Calculated properties

| compound | symmetry | system | theory | work function [eV] |
|---|---|---|---|---|
| AgAu$_{4}$Pd$_{4}$ | I4/mmm, #139 | (100) facet, 12.7 Å thick film | hybrid DFT (HSE06) | 5.04 |